DFT results

crystal & case & method & remark & initial-state In 1s binding-energy shift (relative to its element's mean in the defect-free film) [eV] & initial-state In 1s binding-energy shift (relative to the same atom without the defect) [eV] \\
\hline
amorphous InGaZnO4 of low density (5.53 g/cm³) & In atom (bonded to 5 O and 1 H; to 6 O without the defect; 1.92 Å from the defect) at an O vacancy holding two H (charge 0; as two H on metals; the missing O was bonded to 4 In; nearest metals In at 2.1 Å, In at 2.3 Å, In at 2.3 Å, In at 2.5 Å and Zn at 3.5 Å) & r²SCAN & not checked against measurements; a learned potential made the glass; the structure isn't a minimum in HSE06; with the core hole its sign may differ & -0.12 & 0.37 \\
amorphous In-Ga-Zn-O (In:Ga:Zn = 4:1:1) & In atom (bonded to 6 O; 3.78 Å from the defect) at interstitial H (charge +1; as a hydroxyl; nearest metals Zn at 2.5 Å, In at 2.6 Å, Ga at 2.6 Å, In at 2.7 Å and In at 3.0 Å) & r²SCAN & not checked against measurements; a learned potential made the glass; without the cell's charged background, about 0.2 eV higher per unit of positive charge; with the core hole its sign may differ & 0.19 & 0.00 \\
amorphous In-Ga-Zn oxide (In:Ga:Zn = 2:1:1) & In atom (with a share of the trapped electrons; neighbours O at 2.15, 2.20 and 2.36 Å; nearest metal Ga at 2.71 Å; 1.49 Å from the defect) at an O vacancy (charge 0; the missing O was bonded to 1 In and 2 Ga; nearest metals In at 1.5 Å, Ga at 1.7 Å, Ga at 2.8 Å, Zn at 3.2 Å and Zn at 3.3 Å) & r²SCAN & not checked against measurements; a learned potential made the glass; with the core hole its sign may differ & 0.47 & 0.18 \\
amorphous In-Ga oxide (In:Ga = 3:1) & In atom (bonded to 5 O; 2.78 Å from the defect) at interstitial H (charge -1; as a hydroxyl; nearest metals In at 2.6 Å, Ga at 2.6 Å, In at 2.8 Å, In at 2.8 Å and In at 3.1 Å) & r²SCAN & not checked against measurements; a learned potential made the glass; it may ionize in a larger cell; metals trap two of the electrons, and in HSE06 such forms are almost never as stable as charge +1; includes a lasting rearrangement of the glass; without the cell's charged background, about 0.2 eV higher per unit of positive charge; with the core hole its sign may differ & -0.02 & 0.23 \\
amorphous ternary oxide containing indium and gallium in a mole ratio of 2 to 1 & In atom (bonded to 6 O; 3.58 Å from the defect) at interstitial H (charge -1; as H on metal; nearest metals In at 1.8 Å, In at 2.2 Å, Ga at 2.3 Å, In at 2.6 Å and Ga at 3.5 Å) & r²SCAN & not checked against measurements; a learned potential made the glass; usually not the lowest form at this charge; without the cell's charged background, about 0.2 eV higher per unit of positive charge; with the core hole its sign may differ & -0.43 & 0.15 \\
amorphous In-Ga-Zn-O (In:Ga:Zn = 3:1:1) & In atom (bonded to 5 O and 1 H; to 6 O without the defect; 2.32 Å from the defect) at an O vacancy holding one H (charge -1; as H on metal; the missing O was bonded to 3 In and 1 Ga; nearest metals Ga at 1.7 Å, In at 2.4 Å, In at 2.6 Å, In at 2.9 Å and In at 3.4 Å) & r²SCAN & not checked against measurements; a learned potential made the glass; it may ionize in a larger cell; metals trap two of the electrons, and in HSE06 such forms are almost never as stable as charge +1; includes a lasting rearrangement of the glass; without the cell's charged background, about 0.2 eV higher per unit of positive charge; with the core hole its sign may differ & -0.61 & -0.33 \\
amorphous In-Ga-Zn-O (In:Ga:Zn = 5:1:6) & In atom (bonded to 6 O; 2.24 Å from the defect) at interstitial H (charge -1; as a hydroxyl; nearest metals In at 2.2 Å, Zn at 2.4 Å, Zn at 2.5 Å, In at 2.5 Å and In at 2.9 Å) & r²SCAN & not checked against measurements; a learned potential made the glass; metals trap two of the electrons, and in HSE06 such forms are almost never as stable as charge +1; includes a lasting rearrangement of the glass; without the cell's charged background, about 0.2 eV higher per unit of positive charge; with the core hole its sign may differ & 0.01 & 0.42 \\
amorphous In2O3 & In atom (bonded to 5 O; to 6 O without the defect; 2.10 Å from the defect) at an O vacancy (charge +2; the missing O was bonded to 4 In; nearest metals In at 2.1 Å, In at 2.2 Å, In at 2.9 Å, In at 3.0 Å and In at 3.9 Å) & r²SCAN & not checked against measurements; a learned potential made the glass; without the cell's charged background, about 0.2 eV higher per unit of positive charge; with the core hole its sign may differ & 0.34 & 0.19 \\